First-principles data

| Compound | Symmetry | System | Theory | Remark | Result | expt. |
|---|---|---|---|---|---|---|
| SrNi2Ge | P63/mmc | (11-24) surface, no spin | r2SCAN | - | surface energy 1.17 J/m2 | - |
| tetragonal Sr2Mn2OSe2F2 | I4/mmm | - | Boltzmann equation in the hybrid HSE06 | - | share of the lattice thermal conductivity that is tunnelling between modes at 300 K by the Boltzmann equation in HSE06 14.16 %; mean width of the phonons, as a share of their frequency, in HSE06 at 300 K 5.2 % | - |
| orthorhombic IrTe3 | Pca2_1 | - | r2SCAN+rVV10 | - | net magnetic moment 0.00 μB/atom | - |
| CaNbO3 | Pnma | wavelength: 633, thickness: 10 | r2SCAN | - | redness a* 53; yellowness b* 27; chroma C* 59; share of sunlight that a flat surface absorbs 48 %; transmittance of daylight through a film 10 nm thick 96 %; width of the hyperbolic range of photon energy 0.00 eV | - |
| orthorhombic TaNb2Sn | Cmcm | - | r2SCAN | - | net magnetic moment 0.00 μB/atom | - |
| tetragonal BaSn2Te2Se | I4/mmm | - | r2SCAN+rVV10 | - | calculated least direct gap 0.61 eV | - |
| tetragonal Pd8Te | I4/mmm | - | the Boltzmann equation for a metal (on r2SCAN's electron-phonon coupling, with PBEsol's spin-orbit correction) | - | mean free path of electrons at 300 K in r2SCAN, with any correction for spin-orbit coupling 6.2 nm; phonon-limited resistivity at 300 K in r2SCAN, with any correction for spin-orbit coupling 20.98 μΩ cm; resistivity at 300 K of a square wire 8 nm wide in r2SCAN, with any correction for spin-orbit coupling 30.8 μΩ cm; Drude lifetime of the electrons at 300 K in r2SCAN, with any correction for spin-orbit coupling 13.5 fs; ratio of the highest to the lowest resistivity by direction in r2SCAN, with any correction for spin-orbit coupling 1.19; phonon-limited resistivity at 300 K along the best direction in r2SCAN, with any correction for spin-orbit coupling 18.71 μΩ cm | - |
| RhIr4 | I4/m | - | r2SCAN | - | volume 14.1 Å³/atom | - |
| rhombohedral Cs3Na3Be3(BO3)4 | R3m | - | PBEsol | - | largest longitudinal piezoelectric stress coefficient 0.23 C/m²; largest longitudinal piezoelectric strain coefficient 5.8 pC/N; largest longitudinal piezoelectric voltage coefficient 86.5 mV m/N; largest piezoelectric shear coefficient 12.3 pC/N; largest coupling of a longitudinal thickness vibration 0.7 %; least principal strain coefficient in a field along the polar axis 0.3 pC/N | - |
| rhombohedral Mg3Hf2N4 | R-3m | - | r2SCAN | - | ratio of the second-greatest to the greatest of the three principal plasma energies 1; share of sunlight that a flat surface absorbs 67 %; transmittance of daylight through a film 10 nm thick 80 %; plasmonic quality −ε1/ε2 at 633 nm 0.00; reflectance at 633 nm 19 %; contrast of the reflectance between polarisations at 633 nm 5 points | - |
| monoclinic La2MnTiO6 | P2_1/c | - | r2SCAN+U | without scattering by spins | lattice thermal conductivity along a at 300 K by the Boltzmann equation in r2SCAN+U 3.75 W/(m K); lattice thermal conductivity along b at 300 K by the Boltzmann equation in r2SCAN+U 2.82 W/(m K); lattice thermal conductivity along c at 300 K by the Boltzmann equation in r2SCAN+U 3.85 W/(m K); lattice thermal conductivity in its best direction at 300 K by the Boltzmann equation in r2SCAN+U 3.86 W/(m K); mean lattice thermal conductivity with one isotope of each element at 300 K by the Boltzmann equation in r2SCAN+U 3.44 W/(m K) | - |
| triclinic PbBi6O12 | P1 | - | r2SCAN | - | net magnetic moment 0.00 μB/atom | - |
| monoclinic Sr2Hf3O8(100) surface | C2/m | - | r2SCAN | - | ionization energy 3.65 eV | - |
| monoclinic CsNa2Be6(BO3)5 | C2 | - | r2SCAN | - | formation energy -2.71 eV/atom | - |
| tetragonal MoOF4(110) surface | P4/n | - | r2SCAN | - | ionization energy 10.52 eV | - |
| ErMgHg2 | Fm-3m | (110) surface | r2SCAN | - | surface energy 0.99 J/m2 | - |
| orthorhombic RbAgCdTe2(103) surface | Pnma | - | r2SCAN+rVV10 | - | surface energy 0.40 J/m2 | - |
| rhombohedral Cs4PrDy2BiSeS7 | R3m | - | r2SCAN | - | formation energy -1.82 eV/atom | - |
| Ba2CaMg2As2F4 | I4/mmm | - | HSE06 | - | calculated band gap 2.19 eV | - |
| rhombohedral SnSe | R3m | - | r2SCAN+rVV10 | - | formation energy -0.44 eV/atom | SnSe (Pnma): formation enthalpy -91 kJ/mol |
| RuC | F-43m | - | HSE06 | - | calculated band gap 1.30 eV | - |
| monoclinic K2GdScS4 | P2/m | - | r2SCAN | - | volume 24.8 Å³/atom | - |
| LiMn3Te4 | P-43m | - | r2SCAN | - | bulk modulus 35 GPa | - |
| tetragonal TiVTc2 | P4/mmm | - | isotropic Eliashberg theory in r2SCAN | - | superconducting temperature by isotropic Eliashberg theory in r2SCAN, with any correction for spin-orbit coupling 0.2 K | - |
| triclinic Li3ScTi4Co2Ni3Ge5 | P1 | - | r2SCAN+rVV10 | - | net magnetic moment 0.00 μB/atom | - |
| orthorhombic CsBa2GaTe4 | Pnma | - | r2SCAN+rVV10 | - | density 5.27 g/cm³; energy above competing phases 70 meV/atom; cohesive energy 3.72 eV/atom | - |
| monoclinic KNa3Ba4Mg4Ga4Se16 | C2 | - | r2SCAN | - | largest longitudinal piezoelectric stress coefficient 0.49 C/m²; largest longitudinal piezoelectric voltage coefficient 206.7 mV m/N; hydrostatic piezoelectric coefficient 4.5 pC/N; largest coupling of a longitudinal thickness vibration 4.8 %; largest coupling of a shear thickness vibration 17.7 %; largest transverse coefficient e31,f of a clamped film 1.11 C/m² | - |
| trigonal CuPdTe2(02-21) surface | P-3m1 | - | PBEsol | - | work function 4.82 eV | - |
| tetragonal ZnNi2O4 | I4_1/a | - | r2SCAN+U | - | bulk modulus 190 GPa | - |
| monoclinic SrPbO2 | P2_1/m | - | r2SCAN+rVV10 | - | bulk modulus 32 GPa | - |
| orthorhombic BiSbO3 | Pnma | - | r2SCAN+D4 | - | volume 17.3 Å³/atom | - |
| orthorhombic RbSr10SnSb9 | Iba2 | - | r2SCAN+rVV10 | - | shear modulus 21 GPa; Young's modulus 51 GPa | - |